When the recoil ejection of H from the surface of hydrogen-terminated silicon (100)-(2×1) with singly capped dimer atoms, modified by adding 2.5 × 10¹⁴ cm⁻² of HF (3.707 eV H recoil perpendicular to and away from the surface, site 0.31 Å below the outermost atom, 1 H–Si surface bond, cell area 1.18 nm², 0 K, one run) is calculated with r²SCAN molecular dynamics, the ΔE_pot at 2.14 fs is 1.13 eV, the ΔE_pot at 4.96 fs is 2.52 eV, the ΔE_pot at 9.24 fs is 3.14 eV and the ΔE_pot at 15.34 fs is 3.39 eV.